First-principles data

When LiZrCu4 [F-43m, cubic] (sheared by +1.5% between the [110] and [001] axes) is calculated with MS-PBEl, the electronic DOS in a window of about ±0.2 eV centered on the Fermi energy is 0.567 states/eV per atom. We ran PET-OMAD-S+D3(BJ) (machine-learned potential) on MgTiRhTl [F-43m] (remark: without LO-TO splitting) and found that its maximum zone-center phonon frequency (no LO-TO splitting) is 313 cm⁻¹. When Rb3WO3F3 [R3, rhombohedral] is calculated with CHGNet 0.3.0+D3(BJ) (machine-learned potential), the lowest zone-centre optic mode frequency (negative when imaginary) is 50.47 cm⁻¹. We ran DFT-r2SCAN on EuMn2P2 [P-3m1, trigonal] and found that its formation energy per atom is -0.85 eV/atom. When CaGe2Si2 [P63/mmc, hexagonal] is calculated with PET-OMAD-S (machine-learned potential), the average volume per atom is 20.0 Å³/atom. We ran SCAN on AlBNP [P3m1, trigonal] (-2% uniaxial deformation along [1-100]) and found that its average volume per atom is 11.2 Å³/atom. We ran DFT-PBEsol on MgCd2HgTe4 [Amm2, orthorhombic] (remark: without LO-TO splitting) and found that its maximum zone-center phonon frequency (no LO-TO splitting) is 250 cm⁻¹. We ran DFT (LDA) on ordered In0.25Ga0.75N [P-4m2, tetragonal] (+2.25% uniaxial deformation along [100]) and found that its strain energy is 4.348 meV per atom and its axial stress under uniaxial loading (tensile positive) is 5.227 GPa. When Y2AlGaW2O12 [P-3, trigonal] is calculated with PET-OMAD-S (machine-learned potential), the Voigt–Reuss–Hill shear modulus is 68.33 GPa, the Hill Young's modulus EH is 166.9 GPa, the single-crystal elastic constant C11 is 235.7 GPa, the single-crystal elastic constant C12 is 78.00 GPa, the single-crystal elastic constant C13 is 40.80 GPa and the single-crystal elastic constant C33 is 144.9 GPa. We ran DFT-r2SCAN on Ta4ZrNbW2Co4 [Amm2, orthorhombic] and found that its lowest zone-centre optic mode frequency (negative when imaginary) is 80.97 cm⁻¹. We ran DFT-PBEsol on CaYAu2Ge2 [P-3m1, trigonal] and found that its mass per unit volume is 8.845 g/cm^3, its mean nearest-neighbor separation is 2.744 Å, its lattice parameter a is 4.419 Å, its lattice parameter c is 7.419 Å and its mean Au-site bond distance (CN = 3) is 2.553 Å. When Mn2Fe3 [Fmmm, orthorhombic] (P = 12 GPa) is calculated with PET-OMat-S (machine-learned potential), the lowest zone-centre optic mode frequency (negative when imaginary) is 41.91 cm⁻¹.